Computed values

Ca/Ti co-substituted wurtzite AlN with cation-site fractions of 8.33% Ca and 8.33% Ti, stress-free, one quasi-random Al40Ca4Ti4N48 cell, uniform polarization reversal through the layered hexagonal structure by HSE06 on r2SCAN+rVV10 geometries (remark: not checked against measurements) => switching barrier 183.2 meV per formula unit
Be/Hf co-substituted wurtzite AlN with cation-site fractions of 16.7% Be and 16.7% Hf, stress-free, one quasi-random Al32Be8Hf8N48 cell, uniform polarization reversal through the layered hexagonal structure by DFT (LDA) (remark: not checked against measurements) => switching barrier 132.1 meV per formula unit, energy of the reversed state relative to the start, with the dopants left in place -3.3 meV per formula unit, spontaneous polarization (half the charge switched along c) 119.2 μC/cm²
Ca/V co-substituted wurtzite AlN with cation-site fractions of 8.33% Ca and 4.17% V, stress-free, one quasi-random Al42Ca4V2N48 cell, uniform polarization reversal through the layered hexagonal structure by HSE06 on r2SCAN+rVV10 geometries (remark: not checked against measurements) => switching barrier 190.0 meV per formula unit
vacancy-compensated Al-doped Pca2₁ Hf0.5Zr0.5O2, Al on 6.25% of cation sites and vacancies on 1.56% of O sites, (001) film at -2% biaxial strain, one quasi-random Hf15Zr15Al2O63 cell, lowest unconstrained path found for polarization reversal in 32 formula units by DFT-PBEsol (remark: not checked against measurements) => switching barrier 31.8 meV per formula unit
wurtzite GaN with Sc on 33.3% of the cation sites, (0001) film at 0% biaxial strain, one quasi-random Ga32Sc16N48 cell, lowest unconstrained path found for polarization reversal in 48 formula units by DFT (LDA) (remark: not checked against measurements) => switching barrier 86.9 meV per formula unit
vacancy-compensated Sb-doped Pca2₁ Hf0.5Zr0.5O2, Sb on 6.25% of cation sites and vacancies on 1.56% of O sites, stress-free, one quasi-random Hf15Zr15Sb2O63 cell, uniform polarization reversal with oxygen crossing the cation planes, through Pbcm by HSE06 on r2SCAN+rVV10 geometries (remark: not checked against measurements) => switching barrier 175.8 meV per formula unit
polar orthorhombic (Pca21) HfO2 with Ta on 6.25% of the cation sites and N on 3.12% of the anion sites, stress-free, one quasi-random Hf30Ta2O62N2 cell, uniform polarization reversal with the polar and spacer layers swapping roles by HSE06 on r2SCAN+rVV10 geometries (remark: not checked against measurements; may be too low, as this method's own top may lie elsewhere) => switching barrier 41.9 meV per formula unit
wz-AlN:Sc (16.7 at.% of cations) with Sc in unbroken [0001] columns, stress-free, Al40Sc8N48 cell, lowest unconstrained path found for polarization reversal in 48 formula units by DFT-PBEsol (remark: not checked against measurements) => switching barrier 78.4 meV per formula unit
polar o-phase of Hf0.5Zr0.5O2 (Pca2_1) with Ge substituting 6.25% of the cations and 1.56% of the O sites left vacant without charge compensation, stress-free, one quasi-random Hf15Zr15Ge2O63 cell, uniform polarization reversal with oxygen crossing the cation planes, through Pbcm by HSE06 on r2SCAN+rVV10 geometries (remark: not checked against measurements) => switching barrier 176.3 meV per formula unit
wurtzite GaN with Er on 8.33% of the cation sites, stress-free, one quasi-random Ga44Er4N48 cell, uniform polarization reversal through the layered hexagonal structure by DFT (r2SCAN) (remark: not checked against measurements) => switching barrier 423.7 meV per formula unit, energy of the reversed state relative to the start, with the dopants left in place 0.2 meV per formula unit, spontaneous polarization (half the charge switched along c) 127.3 μC/cm²
vacancy-compensated Mg-doped Pca2₁ ZrO2, Mg on 3.12% of cation sites and vacancies on 1.56% of O sites, (111) film at +3% biaxial strain, one quasi-random Zr31MgO63 cell, lowest unconstrained path found for polarization reversal in 32 formula units by HSE06 on r2SCAN+rVV10 geometries (remark: not checked against measurements; the polar phase is strongly distorted) => switching barrier 8.7 meV per formula unit
Ca/Zr co-substituted wurtzite AlN with cation-site fractions of 4.17% Ca and 4.17% Zr, stress-free, one quasi-random Al44Ca2Zr2N48 cell, lowest unconstrained path found for polarization reversal in 48 formula units by DFT (LDA) (remark: not checked against measurements) => switching barrier 83.0 meV per formula unit
w-ZnO:Mg with Mg at 25% of cation sites, stress-free, one quasi-random Zn36Mg12O48 cell, lowest unconstrained path found for polarization reversal in 48 formula units by DFT-PBEsol (remark: not checked against measurements) => switching barrier 56.0 meV per formula unit
In- and Nb-codoped o-ZrO2 (Pca2₁), In at 6.25% and Nb at 6.25% of the cation sublattice, stress-free, one quasi-random Zr28In2Nb2O64 cell, uniform polarization reversal with the polar and spacer layers swapping roles by r2SCAN+rVV10 (remark: not checked against measurements; another path to the same state is lower) => switching barrier 87.8 meV per formula unit
Ta/N co-substituted polar orthorhombic ZrO2, Ta at 12.5% of the cation sublattice and N at 6.25% of the anion sublattice, stress-free, one quasi-random Zr28Ta4O60N4 cell, uniform polarization reversal through the tetragonal structure by HSE06 on r2SCAN+rVV10 geometries (remark: not checked against measurements) => switching barrier 46.2 meV per formula unit
wurtzite AlN alloyed with Sc at 33.3% of cation sites, where Sc-containing and Sc-free basal cation planes alternate, stress-free, Al32Sc16N48 cell, lowest unconstrained path found for polarization reversal in 48 formula units by HSE06 on r2SCAN+rVV10 geometries (remark: not checked against measurements) => switching barrier 67.2 meV per formula unit
wurtzite GaN with Sc on 50% of the cation sites, (0001) film at +2% biaxial strain, one quasi-random Ga24Sc24N48 cell, uniform polarization reversal through the layered hexagonal structure by DFT (LDA) (remark: not checked against measurements) => switching barrier 68.1 meV per formula unit, energy of the reversed state relative to the start, with the dopants left in place 1.9 meV per formula unit
wurtzite-type GaN substituted with beryllium on 6.25% of the cation sites and compensating nitrogen vacancies on 2.08% of the nitrogen sites, stress-free, one quasi-random Ga45Be3N47 cell, lowest unconstrained path found for polarization reversal in 48 formula units by HSE06 on r2SCAN+rVV10 geometries (remark: not checked against measurements) => switching barrier 104.0 meV per formula unit
Ca/Ti co-substituted wurtzite GaN with cation-site fractions of 8.33% Ca and 8.33% Ti, stress-free, one quasi-random Ga40Ca4Ti4N48 cell, lowest unconstrained path found for polarization reversal in 48 formula units by DFT (r2SCAN) (remark: not checked against measurements) => switching barrier 86.9 meV per formula unit
polar o-Hf0.5Zr0.5O2 with 6.25% of the cations replaced by Ce, (001) film at +2% biaxial strain, one quasi-random Hf15Zr15Ce2O64 cell, lowest unconstrained path found for polarization reversal in 32 formula units by DFT (LDA) (remark: not checked against measurements; the path passes a structure below both polar states; its saddle is one of uniform reversal) => switching barrier 24.0 meV per formula unit
vacancy-compensated Cd-doped Pca2₁ ZrO2, Cd on 3.12% of cation sites and vacancies on 1.56% of O sites, stress-free, one quasi-random Zr31CdO63 cell, uniform polarization reversal with the polar and spacer layers swapping roles by r2SCAN+rVV10 (remark: not checked against measurements) => switching barrier 42.1 meV per formula unit, energy of the reversed state relative to the start, with the dopants left in place 16.2 meV per formula unit, spontaneous polarization (half the charge switched along c) 50.4 μC/cm²
polar orthorhombic (Pca21) ZrO2 with Dy on 6.25% of the cation sites and compensating vacancies on 1.56% of the O sites, stress-free, one quasi-random Zr30Dy2O63 cell, uniform polarization reversal with oxygen crossing the cation planes, through Pbcm by HSE06 on r2SCAN+rVV10 geometries (remark: not checked against measurements) => switching barrier 162.8 meV per formula unit
vacancy-compensated Ba-doped Pca2₁ Hf0.5Zr0.5O2, Ba on 3.12% of cation sites and vacancies on 1.56% of O sites, stress-free, one quasi-random Zr16Hf15BaO63 cell, uniform polarization reversal through the tetragonal structure by DFT (LDA) (remark: not checked against measurements) => switching barrier 60.5 meV per formula unit, energy of the reversed state relative to the start, with the dopants left in place 47.9 meV per formula unit, spontaneous polarization (half the charge switched along c) 50.0 μC/cm²
w-AlN:Lu with Lu at 8.33% of cation sites, (0001) film at +3% biaxial strain, one quasi-random Al44Lu4N48 cell, uniform polarization reversal through the layered hexagonal structure by HSE06 on r2SCAN+rVV10 geometries (remark: not checked against measurements) => switching barrier 200.2 meV per formula unit